Relaxed structures from a DFT study of Au on Si's site next to S on Si's site in Si (Fd-3m)

They can include metastable forms and reference structures, such as a clean host or a free molecule. Learned potentials proposed many of the starting structures, and made any amorphous part.

A periodic cell (AuSSi254, charge +1, net moment 2 μB), relaxed in r2SCAN:
256
Lattice="-10.8885 10.8885 10.8885 10.8885 -10.8885 10.8885 10.8885 10.8885 -10.8885" pbc="T T T"
Si 10.891 8.166 -8.165
Si 8.178 10.891 -8.169
Si 9.528 6.805 -6.806
Si 6.822 9.529 -6.807
Si 10.889 5.443 -5.444
Si 8.171 8.161 -5.439
Si 4.083 4.082 -4.081
Si 9.527 4.082 -4.082
Si 6.805 6.803 -4.081
Si 12.247 6.809 -4.087
Si 4.073 9.514 -4.073
Si 9.528 9.528 -4.083
Si 6.784 12.252 -4.104
Si 5.447 2.72 -2.72
Si 2.723 5.427 -2.704
Si 8.168 5.442 -2.72
Si 13.615 5.452 -2.73
Si 5.454 8.163 -2.713
Si 10.889 8.166 -2.721
Si 2.717 10.884 -2.719
Si 8.152 10.885 -2.736
Si 5.438 13.604 -2.724
Si 4.084 1.36 -1.36
Si 6.808 4.081 -1.359
Si 12.244 4.098 -1.376
Si 4.083 6.803 -1.359
Si 9.527 6.805 -1.36
Si 1.357 9.524 -1.357
Si 6.809 9.527 -1.355
Si 4.079 12.246 -1.36
Si 9.518 12.25 -1.371
Si 1.36 14.976 -1.355
Si 6.803 14.97 -1.365
Si 4.083 17.684 -1.371
Si 9.548 1.364 -1.34
Si 1.361 4.071 -1.349
Si 0.005 -0.001 0
Si 5.444 -0.001 0
Si 16.369 0.037 -0.037
Si 2.724 2.715 0.007
Si 8.168 2.716 0.006
Si 13.647 2.759 -0.037
Si 0.004 5.445 0.001
Si 5.447 5.442 0.002
Si 10.891 5.445 0.002
Si 2.724 8.166 0.001
Si 8.171 8.165 0.004
Si -0.001 10.89 0.001
Si 5.444 10.887 0
Si 10.882 10.889 -0.006
Si 2.72 13.611 0
Si 8.163 13.609 -0.003
Si -0.002 16.338 0.004
Si 5.442 16.33 -0.003
Si 2.723 19.049 -0.006
Si 12.28 1.413 1.309
Si 1.363 1.356 1.366
Si 6.804 1.357 1.365
Si 17.723 1.371 1.352
Si -1.353 4.087 1.363
Si 4.084 4.082 1.362
Si 9.548 4.062 1.358
Si 14.981 4.113 1.352
Si 1.363 6.806 1.362
Si 6.815 6.796 1.361
Si 12.248 6.812 1.36
Si -1.361 9.53 1.362
Si 4.086 9.524 1.361
Si 9.528 9.529 1.361
Si 6.804 12.249 1.36
Si 1.357 12.253 1.361
Si 4.082 14.971 1.36
Si 1.362 17.695 1.362
Si -1.355 20.415 1.36
S 13.754 0.144 2.578
Si 2.724 -0.002 2.725
Si 8.163 -0.004 2.727
Si 0.005 2.722 2.723
Si 5.444 2.722 2.724
Si 16.369 2.759 2.686
Si 2.723 5.444 2.722
Si 8.18 5.43 2.725
Si -2.714 5.452 2.718
Si 13.613 5.456 2.72
Si 0 8.167 2.72
Si 5.45 8.161 2.721
Si 10.888 8.169 2.724
Si -2.723 10.89 2.722
Si 2.719 10.886 2.72
Si 8.166 10.888 2.721
Si -0.006 13.617 2.721
Si 5.437 13.603 2.72
Si 2.722 16.333 2.721
Si 16.311 -2.701 2.754
Si 10.909 2.7 2.753
Si 4.082 -4.083 4.081
Si 14.962 -4.093 4.097
Si 1.363 -1.362 4.084
Si 6.801 -1.365 4.087
Si -1.355 1.362 4.085
Si 4.083 1.364 4.087
Si 9.517 1.351 4.097
Si 15.024 1.414 4.053
Si -4.069 4.098 4.089
Si 1.363 4.084 4.085
Si 6.799 4.087 4.083
Si 12.251 4.1 4.082
Si -1.357 6.809 4.085
Si 4.082 6.807 4.081
Si 9.527 6.806 4.083
Si -4.082 9.53 4.085
Si 1.36 9.527 4.081
Si 6.806 9.526 4.081
Si -1.36 12.249 4.081
Si 4.078 12.245 4.081
Si -4.079 14.966 4.083
Si 1.359 14.973 4.081
Si 6.793 14.96 4.083
Au 12.178 -1.432 4.155
Si 2.724 -2.721 5.443
Si 8.158 -2.726 5.448
Si 0.002 -0.002 5.445
Si 5.443 0.002 5.445
Si 16.311 -0.031 5.423
Si -2.722 2.72 5.441
Si 8.157 2.732 5.447
Si 13.579 2.701 5.423
Si -0.001 5.443 5.444
Si 5.44 5.449 5.446
Si 10.883 5.449 5.449
Si -2.724 8.166 5.444
Si 2.72 8.166 5.442
Si 8.165 8.167 5.445
Si -0.001 10.887 5.442
Si 5.444 10.887 5.439
Si -2.717 13.607 5.446
Si 2.721 13.611 5.439
Si -5.435 16.323 5.447
Si 13.626 -2.78 5.502
Si 10.83 0.015 5.502
Si 2.723 2.728 5.45
Si -5.438 10.889 5.45
Si 6.8 -4.085 6.807
Si 12.241 -4.108 6.83
Si 4.082 -1.359 6.805
Si 9.503 -1.369 6.83
Si 1.362 1.361 6.804
Si 6.803 1.361 6.807
Si 12.236 1.351 6.815
Si -1.362 4.082 6.805
Si 4.083 4.093 6.815
Si 9.525 4.083 6.807
Si 14.974 4.062 6.785
Si -4.085 6.805 6.805
Si 1.361 6.805 6.805
Si 6.804 6.805 6.806
Si 12.25 6.806 6.805
Si -6.806 9.529 6.804
Si -1.362 9.528 6.805
Si 4.084 9.526 6.799
Si 9.531 9.525 6.801
Si -4.073 12.25 6.815
Si 6.808 12.247 6.797
Si 1.359 12.251 6.799
Si 4.081 14.975 6.797
Si 5.455 13.622 8.149
Si 8.169 -5.441 8.163
Si 5.443 -2.718 8.165
Si 10.884 -2.726 8.174
Si 2.722 0.001 8.166
Si 8.148 0.001 8.184
Si -0.002 2.718 8.161
Si 5.442 2.726 8.169
Si 10.885 2.732 8.176
Si -2.725 5.442 8.164
Si 8.164 5.446 8.169
Si 13.607 5.431 8.153
Si 2.719 5.458 8.18
Si -5.448 8.165 8.161
Si -0.006 8.161 8.162
Si 5.442 8.169 8.166
Si 10.888 8.167 8.168
Si -8.165 10.888 8.166
Si -2.709 10.885 8.18
Si 2.724 10.891 8.154
Si 8.174 10.893 8.158
Si 0.003 13.608 8.166
Si 6.81 -6.8 9.522
Si 4.081 -4.075 9.524
Si 9.526 -4.085 9.533
Si 1.359 -1.359 9.526
Si 6.793 -1.361 9.539
Si 4.082 1.362 9.528
Si 9.525 1.361 9.529
Si 1.36 4.077 9.523
Si 6.803 4.087 9.53
Si -1.364 6.803 9.527
Si 4.086 6.826 9.548
Si 9.526 6.805 9.529
Si -9.525 9.526 9.526
Si -4.089 9.527 9.523
Si 1.362 9.529 9.51
Si 6.82 9.522 9.513
Si 4.092 12.259 9.498
Si 8.183 -8.155 10.877
Si 5.455 -5.427 10.877
Si 2.721 -2.717 10.888
Si 8.167 -2.718 10.89
Si 5.437 0.002 10.896
Si 2.72 2.722 10.888
Si 8.163 2.726 10.89
Si -0.003 5.435 10.879
Si 5.438 5.447 10.895
Si -2.732 8.163 10.879
Si 2.69 8.187 10.91
Si 8.167 8.169 10.891
Si 0.021 10.857 10.91
Si 1.357 1.361 12.247
Si -1.363 4.082 12.249
Si 9.518 4.093 12.249
Si -4.085 6.803 12.249
Si 6.784 6.826 12.247
Si -6.806 9.524 12.247
Si 4.136 9.558 12.197
Si 6.809 -4.075 12.252
Si 4.078 -1.359 12.254
Si 6.804 1.362 12.25
Si 4.079 4.082 12.253
Si 1.347 6.796 12.259
Si -1.371 9.514 12.259
Si 5.444 -2.717 13.612
Si 2.719 0.002 13.613
Si -0.001 2.721 13.608
Si 5.444 2.722 13.612
Si -2.74 5.427 13.61
Si 2.717 5.441 13.615
Si 8.152 5.458 13.614
Si -0.058 8.108 13.595
Si -5.446 8.166 13.609
Si 4.084 -4.077 14.973
Si 1.36 -1.359 14.972
Si -1.361 1.36 14.969
Si 4.086 1.361 14.975
Si 1.357 4.079 14.975
Si -1.386 6.781 14.98
Si 5.442 -5.444 16.33
Si 2.72 -2.72 16.333
Si 0.001 0.002 16.332
Si -2.722 2.721 16.329
Si 2.724 2.721 16.333
Si -5.446 5.445 16.329
Si -0.004 5.436 16.337
Si 1.363 1.36 17.693
Si -1.363 4.078 17.695
Si 0.003 2.721 19.054
Si -1.353 1.359 20.412

A periodic cell (AuSSi254, charge +1), relaxed in r2SCAN:
256
Lattice="-10.8885 10.8885 10.8885 10.8885 -10.8885 10.8885 10.8885 10.8885 -10.8885" pbc="T T T"
Si 8.159 8.164 -5.459
Si 5.445 5.452 -5.438
Si 5.447 10.891 -5.446
Si 4.088 4.091 -4.074
Si 9.532 4.088 -4.083
Si 6.811 6.808 -4.08
Si 12.235 6.794 -4.133
Si 4.086 9.528 -4.084
Si 9.521 9.524 -4.106
Si 6.813 12.248 -4.083
Si 13.578 5.439 -2.759
Si 10.884 8.143 -2.761
Si 5.445 2.731 -2.711
Si 10.891 2.728 -2.72
Si 16.319 2.734 -2.723
Si 8.177 5.449 -2.718
Si 2.72 5.45 -2.718
Si 5.449 8.169 -2.723
Si 2.725 10.875 -2.71
Si 8.179 10.877 -2.723
Si 5.452 13.612 -2.727
Si 2.724 16.329 -2.716
Si 4.083 1.366 -1.355
Si 9.531 1.365 -1.356
Si 14.966 1.368 -1.359
Si 6.811 4.089 -1.356
Si 17.641 4.134 -1.362
Si 4.087 6.809 -1.362
Si 1.362 9.517 -1.357
Si 6.813 9.523 -1.359
Si 4.088 12.248 -1.364
Si 1.361 14.966 -1.358
Si 4.089 17.685 -1.356
Si 12.237 4.095 -1.35
Si 9.546 6.796 -1.349
Si 10.894 0.004 0
Si 16.329 0.006 -0.003
Si 2.719 2.729 0
Si 8.146 2.702 0.003
Si 13.601 2.728 -0.002
Si 19.017 2.757 -0.002
Si 10.856 5.409 0.04
Si 5.449 5.451 -0.001
Si 16.226 5.53 -0.013
Au 13.423 8 -0.024
Si 2.725 8.165 0.002
Si 8.175 8.157 -0.002
Si 10.979 10.785 -0.019
Si 0.003 10.883 -0.001
Si 5.451 10.886 -0.002
Si 2.726 13.606 -0.002
Si 2.718 19.051 -0.001
Si 14.968 -1.356 1.361
Si 20.409 -1.354 1.356
Si 6.792 1.348 1.358
Si 1.349 1.374 1.356
Si 12.248 1.365 1.367
Si 17.681 1.373 1.359
Si 9.494 4.049 1.369
Si 4.084 4.091 1.355
Si 14.939 4.105 1.364
Si 1.36 6.809 1.358
Si 6.811 6.804 1.367
Si -1.356 9.528 1.365
Si 4.089 9.524 1.361
Si 9.557 9.494 1.36
Si 1.365 12.244 1.357
Si 6.82 12.237 1.359
Si -1.358 14.975 1.362
Si 4.09 14.964 1.356
Si 1.358 17.691 1.357
Si 12.167 6.697 1.481
Si 16.327 -2.719 2.718
Si 2.716 0.007 2.71
Si 8.172 0 2.712
Si 13.608 0.003 2.727
Si 19.047 0.008 2.716
Si -0.017 2.739 2.716
Si 5.444 2.729 2.711
Si 10.882 2.716 2.734
Si 16.318 2.738 2.713
Si 8.162 5.438 2.733
Si 2.724 5.454 2.714
Si 0.002 8.166 2.725
Si 5.449 8.164 2.726
Si -2.701 10.895 2.734
Si 2.725 10.884 2.719
Si 8.187 10.872 2.711
Si 0.004 13.607 2.713
Si 5.453 13.603 2.716
Si 2.725 16.328 2.711
Si -0.004 19.058 2.711
Si 13.573 5.394 2.785
Si 10.854 8.124 2.771
Si 14.972 -4.08 4.085
Si 1.358 -1.357 4.067
Si 6.815 -1.363 4.061
Si 12.245 -1.36 4.089
Si 17.688 -1.357 4.075
Si -1.367 1.367 4.075
Si 4.08 1.372 4.061
Si 9.524 1.353 4.089
Si 14.969 1.366 4.086
Si 12.239 4.04 4.141
Si 1.356 4.1 4.065
Si 6.799 4.08 4.089
Si 17.682 4.089 4.079
Si -1.369 6.81 4.08
Si 4.085 6.803 4.088
Si 9.493 6.795 4.132
Si 14.933 6.819 4.077
Si 1.364 9.528 4.084
Si 6.813 9.526 4.083
Si 12.265 9.489 4.075
Si -4.055 9.564 4.127
Si 4.087 12.245 4.076
Si 9.533 12.239 4.079
Si -1.348 12.259 4.094
Si -4.074 14.986 4.094
Si 1.363 14.966 4.068
Si -1.367 17.696 4.067
Si 2.72 -2.723 5.419
Si 8.178 -2.72 5.422
Si 13.61 -2.72 5.446
Si -0.001 0.001 5.431
Si 5.457 0.014 5.403
Si -2.725 2.725 5.44
Si 2.724 2.742 5.415
Si 8.165 2.721 5.447
Si -0.004 5.444 5.441
Si 2.724 8.166 5.445
Si 0.007 10.889 5.449
Si 5.448 10.891 5.441
Si -2.718 13.615 5.45
Si 2.718 13.604 5.431
Si -0.012 16.321 5.413
Si 5.442 16.333 5.433
Si 10.879 -0.004 5.457
Si 13.609 2.692 5.479
Si 5.441 5.437 5.456
Si 10.878 5.433 5.466
Si -2.712 8.16 5.463
Si 8.143 8.164 5.473
Si -5.435 10.899 5.486
Si 4.099 -1.342 6.744
Si 9.52 -6.804 6.805
Si 6.823 -4.082 6.77
Si 12.249 -4.085 6.802
Si 9.513 -1.367 6.817
Si 12.247 1.339 6.829
Si 1.36 1.391 6.76
Si 6.8 1.357 6.8
Si -1.361 4.079 6.804
Si 4.077 4.072 6.815
Si 9.519 4.075 6.821
Si 14.971 4.089 6.801
Si -4.084 6.804 6.814
Si 1.359 6.806 6.801
Si 6.787 6.803 6.825
Si 12.241 6.797 6.821
Si -6.805 9.529 6.827
Si -1.354 9.532 6.814
Si 4.084 9.53 6.803
Si 9.534 9.527 6.8
Si -4.07 12.263 6.828
Si 1.363 12.254 6.808
Si 6.803 12.257 6.806
Si 4.077 14.967 6.786
Si 5.456 -2.699 8.102
Si 2.743 0.031 8.088
Si 10.881 -8.16 8.168
Si 8.152 -5.435 8.164
Si 10.886 -2.725 8.166
Si 8.147 0.006 8.182
Si 0.008 2.712 8.162
Si 5.45 2.706 8.181
Si 10.886 2.715 8.174
Si -2.717 5.438 8.169
Si 2.719 5.444 8.165
Si 8.16 5.443 8.173
Si -5.44 8.163 8.178
Si 0.005 8.165 8.17
Si 5.433 8.17 8.176
Si 10.884 8.169 8.172
Si -8.17 10.894 8.178
Si -2.715 10.889 8.177
Si 2.725 10.892 8.164
Si 8.168 10.896 8.161
Si 4.034 -4.008 9.383
Si 1.445 -1.394 9.363
Si 9.504 -9.504 9.528
Si 12.246 -6.801 9.527
Si 9.525 -4.086 9.523
Si 6.784 -1.384 9.541
Si -1.309 1.31 9.525
Si 4.059 1.344 9.539
Si 9.526 1.356 9.534
Si -4.06 4.061 9.528
Si 1.358 4.083 9.522
Si 6.8 4.084 9.533
Si -1.358 6.803 9.527
Si 4.073 6.807 9.53
Si 9.522 6.806 9.53
Si -4.08 9.527 9.533
Si 1.364 9.531 9.526
Si 6.804 9.533 9.524
Si 12.241 9.534 9.532
Si 10.873 -10.872 10.887
Si 10.884 -5.44 10.889
Si 8.174 -2.718 10.888
Si 5.487 0.046 10.92
Si -2.687 2.686 10.886
Si 2.726 2.733 10.888
Si 8.174 2.732 10.884
Si -5.429 5.429 10.887
Si 0.003 5.441 10.889
Si 5.439 5.448 10.887
Si 10.888 5.444 10.885
Si -2.716 8.164 10.889
Si 2.719 8.17 10.89
Si 8.161 8.171 10.886
Si -5.453 10.88 10.888
Si 9.501 -6.782 12.245
Si 6.763 -4.045 12.221
Si 1.399 1.321 12.22
Si -1.338 4.058 12.246
Si -4.071 6.794 12.245
Si 1.363 6.806 12.248
Si 6.799 6.81 12.245
Si -6.812 9.522 12.245
Si -1.354 9.528 12.244
Si 6.834 1.392 12.285
Si 4.083 4.091 12.254
S 4.217 -1.225 12.384
Si 8.131 -5.417 13.61
Si 0.027 2.688 13.61
Si 5.45 2.746 13.623
Si -2.707 5.429 13.605
Si 2.721 5.448 13.615
Si 8.162 5.449 13.601
Si -5.439 8.16 13.598
Si 0.006 8.169 13.606
Si 5.48 -2.685 13.673
Si 2.758 0.04 13.674
Si 4.119 1.392 15.016
Si -4.079 4.078 14.965
Si 1.364 4.077 14.97
Si -6.803 6.803 14.955
Si -1.35 6.801 14.959
Si 5.446 -5.426 16.323
Si 0.019 0.001 16.321
Si -2.72 2.72 16.329
Si -0.003 5.441 16.331
Si 2.721 -2.723 16.363
Si 2.715 2.735 16.352
Si 1.359 1.362 17.702

A periodic cell (AuSSi254, charge +1, net moment 2 μB), relaxed in HSE06:
256
Lattice="-10.8781 10.8781 10.8781 10.8781 -10.8781 10.8781 10.8781 10.8781 -10.8781" pbc="T T T"
Si 10.88 8.158 -8.157
Si 8.171 10.881 -8.161
Si 9.519 6.798 -6.799
Si 6.816 9.52 -6.8
Si 10.878 5.437 -5.439
Si 8.163 8.153 -5.433
Si 8.159 13.595 -5.442
Si 4.079 4.078 -4.077
Si 9.518 4.078 -4.078
Si 6.798 6.797 -4.077
Si 12.235 6.803 -4.083
Si 4.069 9.505 -4.069
Si 9.519 9.519 -4.079
Si 6.777 12.24 -4.1
Si 5.442 2.718 -2.717
Si 2.72 5.421 -2.702
Si 8.16 5.437 -2.717
Si 13.601 5.447 -2.728
Si 5.448 8.156 -2.71
Si 10.878 8.158 -2.718
Si 2.715 10.874 -2.716
Si 8.144 10.875 -2.733
Si 5.432 13.591 -2.722
Si 4.08 1.359 -1.359
Si 6.802 4.077 -1.358
Si 12.232 4.094 -1.375
Si 4.079 6.797 -1.358
Si 9.518 6.798 -1.359
Si 1.356 9.515 -1.355
Si 6.802 9.518 -1.354
Si 4.075 12.234 -1.359
Si 9.508 12.238 -1.37
Si 1.359 14.961 -1.354
Si 6.796 14.955 -1.363
Si 4.079 17.667 -1.37
Si 9.539 1.362 -1.338
Si 1.36 4.067 -1.348
Si 0.005 -0.001 0
Si 5.438 -0.002 0
Si 16.355 0.039 -0.038
Si 2.721 2.712 0.007
Si 8.161 2.713 0.006
Si 13.636 2.758 -0.038
Si 0.004 5.44 0.002
Si 5.442 5.437 0.002
Si 10.881 5.44 0.003
Si 2.721 8.158 0.002
Si 8.163 8.157 0.004
Si -0.001 10.88 0.001
Si 5.439 10.877 0
Si 10.872 10.879 -0.006
Si 2.718 13.598 0
Si 8.156 13.596 -0.003
Si -0.002 16.322 0.004
Si 5.437 16.315 -0.003
Si 2.72 19.031 -0.006
Si 12.271 1.412 1.307
Si 17.708 1.37 1.35
Si 14.967 4.11 1.35
Si 1.362 1.355 1.365
Si 6.797 1.356 1.364
Si -1.351 4.083 1.362
Si 4.08 4.078 1.361
Si 9.539 4.057 1.358
Si 1.362 6.799 1.361
Si 6.809 6.789 1.36
Si 12.236 6.805 1.358
Si -1.36 9.521 1.361
Si 4.082 9.515 1.36
Si 9.519 9.52 1.36
Si 1.356 12.241 1.36
Si 6.797 12.237 1.359
Si 4.078 14.956 1.359
Si 1.361 17.678 1.36
Si -1.354 20.395 1.358
S 13.748 0.151 2.569
Si 2.722 -0.003 2.722
Si 8.154 -0.005 2.724
Si 0.005 2.72 2.721
Si 5.438 2.719 2.721
Si 16.355 2.758 2.681
Si -2.712 5.447 2.715
Si 2.721 5.439 2.72
Si 8.172 5.425 2.722
Si 13.6 5.452 2.717
Si 0.001 8.159 2.718
Si 5.445 8.152 2.718
Si 10.877 8.161 2.721
Si -2.72 10.879 2.72
Si 2.717 10.876 2.717
Si 8.158 10.878 2.718
Si -0.007 13.604 2.718
Si 5.431 13.59 2.717
Si 2.719 16.317 2.718
Si 16.295 -2.698 2.752
Si 10.899 2.698 2.752
Si 15.01 1.413 4.046
Si 4.078 -4.079 4.077
Si 14.947 -4.09 4.092
Si 1.361 -1.36 4.08
Si 6.794 -1.363 4.083
Au 12.184 -1.414 4.134
Si 9.508 1.349 4.092
Si -1.354 1.361 4.081
Si 4.078 1.363 4.083
Si -4.064 4.094 4.085
Si 1.362 4.08 4.081
Si 6.793 4.083 4.08
Si 12.239 4.097 4.078
Si -1.356 6.803 4.082
Si 4.079 6.8 4.078
Si 9.518 6.799 4.079
Si -4.078 9.521 4.081
Si 1.359 9.518 4.077
Si 6.8 9.517 4.077
Si -1.359 12.238 4.078
Si 4.074 12.233 4.077
Si 6.786 14.945 4.079
Si -4.076 14.952 4.08
Si 1.358 14.959 4.077
Si 2.721 -2.719 5.438
Si 8.149 -2.724 5.444
Si 0.002 -0.002 5.44
Si 5.437 0.002 5.44
Si 16.295 -0.032 5.418
Si 2.72 2.726 5.445
Si 8.149 2.729 5.442
Si 13.565 2.698 5.418
Si -0.001 5.437 5.439
Si 5.435 5.444 5.441
Si 10.872 5.444 5.445
Si 16.314 5.44 5.436
Si -2.722 8.158 5.439
Si 2.717 8.158 5.436
Si 8.156 8.159 5.44
Si -5.433 10.879 5.445
Si -0.001 10.876 5.436
Si 5.439 10.877 5.434
Si -2.715 13.594 5.441
Si 2.718 13.598 5.434
Si -5.43 16.308 5.442
Si 13.612 -2.781 5.5
Si 10.816 0.015 5.5
Si 6.792 -4.081 6.801
Si 12.227 -4.106 6.825
Si 4.078 -1.357 6.798
Si 9.491 -1.371 6.825
Si 12.224 1.349 6.809
Si 1.361 1.359 6.798
Si 6.797 1.36 6.801
Si -1.361 4.078 6.799
Si 4.079 4.09 6.809
Si 9.516 4.079 6.801
Si 14.959 4.058 6.778
Si -4.081 6.798 6.799
Si 1.36 6.798 6.798
Si 6.797 6.799 6.8
Si 12.238 6.799 6.799
Si -6.799 9.52 6.798
Si -1.36 9.519 6.798
Si 4.08 9.517 6.792
Si 9.522 9.516 6.795
Si -4.069 12.238 6.809
Si 1.358 12.239 6.792
Si 6.802 12.235 6.79
Si 4.076 14.961 6.79
Si 13.594 5.425 8.145
Si 2.722 10.881 8.146
Si 5.451 13.61 8.141
Si 8.161 -5.436 8.155
Si 5.437 -2.715 8.158
Si 10.873 -2.724 8.168
Si 2.719 0.001 8.159
Si 8.141 0.001 8.176
Si -0.002 2.716 8.154
Si 5.437 2.723 8.161
Si 10.875 2.729 8.168
Si -2.722 5.437 8.157
Si 8.156 5.441 8.161
Si 2.716 5.453 8.173
Si -5.443 8.157 8.154
Si -0.006 8.153 8.154
Si 5.436 8.162 8.158
Si 10.877 8.159 8.16
Si -8.158 10.878 8.159
Si -2.706 10.875 8.173
Si 8.167 10.882 8.15
Si 0.003 13.595 8.158
Si 6.803 -6.794 9.513
Si 4.076 -4.071 9.515
Si 9.516 -4.081 9.525
Si 1.358 -1.357 9.517
Si 6.786 -1.36 9.531
Si 4.078 1.361 9.519
Si 9.516 1.36 9.52
Si 1.359 4.074 9.514
Si 6.796 4.083 9.521
Si -1.362 6.797 9.519
Si 4.081 6.82 9.54
Si 9.517 6.799 9.52
Si -9.516 9.517 9.517
Si -4.085 9.518 9.514
Si 1.361 9.52 9.5
Si 6.814 9.512 9.503
Si 4.089 12.248 9.487
Si 8.176 -8.147 10.866
Si 5.451 -5.421 10.866
Si 2.718 -2.714 10.878
Si 8.159 -2.715 10.88
Si 5.431 0.002 10.885
Si 2.718 2.719 10.878
Si 8.156 2.723 10.88
Si -0.003 5.43 10.869
Si 5.433 5.441 10.884
Si -2.729 8.156 10.869
Si 2.687 8.18 10.9
Si 8.159 8.161 10.881
Si 0.021 10.846 10.9
Si 6.802 -4.071 12.24
Si 4.074 -1.357 12.243
Si 1.356 1.359 12.235
Si 6.797 1.361 12.239
Si -1.362 4.078 12.238
Si 4.075 4.078 12.242
Si 9.508 4.09 12.238
Si -4.081 6.797 12.238
Si 1.346 6.789 12.248
Si 6.777 6.82 12.236
Si -6.8 9.515 12.235
Si -1.37 9.505 12.248
Si 4.132 9.551 12.185
Si 5.439 -2.714 13.599
Si 2.717 0.003 13.6
Si -0.001 2.718 13.595
Si 5.439 2.719 13.599
Si -2.737 5.421 13.597
Si 2.715 5.435 13.602
Si 8.144 5.453 13.601
Si -0.062 8.097 13.583
Si -5.441 8.158 13.595
Si 4.08 -4.073 14.959
Si 1.359 -1.358 14.958
Si -1.36 1.359 14.955
Si 4.082 1.359 14.961
Si 1.356 4.074 14.961
Si -1.387 6.772 14.968
Si 2.717 -2.717 16.318
Si 0.001 0.002 16.316
Si -2.719 2.718 16.313
Si 2.721 2.718 16.318
Si -5.441 5.44 16.313
Si -0.005 5.43 16.322
Si 1.362 1.359 17.677
Si -1.362 4.073 17.679
Si 0.004 2.718 19.036
Si -1.351 1.357 20.393
